Calculated properties

crystal  space group  theory  remark  bulk modulus K [GPa]
Ca2ZnAsSb  Cmc21  SevenNet-0 (machine-learned potential)  -  39
Ta2VC3  P4/nmm  HSE  -  335
trigonal Pd3Mg2In  P-3m1  GGA-PBEsol  -  119
cubic CuNiP  F-43m  SOGGA  -  178
orthorhombic Hf2ZrMoC4  Pmmm  GGA-PBEsol  -  271
monoclinic K2CdPbO4  P2/m  GGA-PBEsol  -  82
hexagonal CaRh3SiGe  P-6m2  HSE  -  160
tetragonal TiFe2Cr  P4/mmm  GGA-PBEsol  -  225
CoBiS  Pmn21  LDA  -  122
TiRuRhAl  P4mm  r²SCAN  -  221
rhombohedral YInS3  R3c  GGA-PBEsol  -  74
orthorhombic YAgZrS4  Imma  GGA-PBEsol  -  72
tetragonal Rb2SCl4I2  I4/mmm  GGA-PBEsol  -  17
monoclinic Ca6Se5  C2/m  GGA-PBEsol  -  44
Cs5F4Cl  C2/m  PET-MAD-S 1.6 (machine-learned potential)  -  20
tetragonal Sc3AuGa2  P4/mmm  GGA-PBEsol  -  93
tetragonal WRh  P4/nmm  PET-OMAD-S (machine-learned potential)  -  289
tetragonal Ti2Mn2AlGa3  I4mm  r²SCAN  doubtful  107
TaVN2  Pmma  GGA-PBEsol  -  340
orthorhombic barium platinate  Cmcm  r²SCAN  -  154
orthorhombic TiZrGe  Pmm2  GGA-PBEsol  -  128
monoclinic Ba2SrCu3O6  C2/m  GGA-PBEsol  -  114
monoclinic tristrontium tungstate  C2/m  PET-OMat-S (machine-learned potential)  -  103
cubic Co3NiMn4  Im-3m  GGA-PBEsol  -  201